Calculated properties

Formula; Space group; System; Functional; Remark; Result
Cu; Fm3̄m; substitutional La atom; RPBE on r²SCAN geometries; not checked against measurements; E_sol(La) vs. bulk La 1.66 eV
OsAl; Pm3̄m; K-on-Os substitution, Δμi ≤ 0 and vacancy E_f ≥ 0 as the only bounds on the rich limits, no limits from other compounds; optB86b-vdW on r²SCAN geometries; not checked against measurements; "solution energy of K under Os-rich conditions, relative to bulk K 5.03 eV; solution energy of K under Al-rich conditions, relative to bulk K 4.29 eV"
TiSi₂; Cmcm; Mo-on-Si substitution, most favorable crystallographically distinct site, rich conditions limited only by the pure elements or spontaneous vacancies, no other intermetallics or compounds included; r2SCAN meta-GGA; not checked against measurements; "solution energy of Mo under Ti-rich conditions, relative to bulk Mo 0.59 eV; solution energy of Mo under Si-rich conditions, relative to bulk Mo 1.30 eV"
interstitial Rh in amorphous SrTiO₃; -; q = +1, midgap Fermi level, mean over the most stable site in each supercell; r2SCAN meta-GGA; "not checked against measurements; a learned potential made the glass"; "solution energy with bulk rhodium as the reference state 1.31 eV; solution energy relative to a free rhodium atom -4.10 eV"
MoP; P-6m2; interstitial C, most stable site, C taken from diamond; PBEsol on rescaled r²SCAN geometries; not checked against measurements; dissolution energy neglecting zero-point vibrations 3.82 eV
MoN; Pnma; P trapped at a vacancy of Mo, P next to 3 N, including the vacancy's formation, P taken from PH3 with release of H2, removed Mo referred to the pure element; r2SCAN meta-GGA; "not checked against measurements; the defect's cell may have distorted, which slightly raises its energy"; "dissolution energy neglecting zero-point vibrations 3.66 eV; dissolution energy including zero-point vibrational energy 3.48 eV"
TaN; P-6m2; interstitial Au; r2SCAN meta-GGA; "not checked against measurements; it pushes an atom of N off its site"; E_sol(Au) vs. bulk Au 14.07 eV
W; Pm3̄n; S at an interstitial site, lowest-energy site, S coordinated by 5 W, relative to gas-phase S₂; r²SCAN+rVV10 on rescaled r²SCAN geometries; not checked against measurements; "dissolution energy neglecting zero-point vibrations 3.25 eV; ZPE-corrected solution energy (ZPE from r2SCAN) 3.32 eV"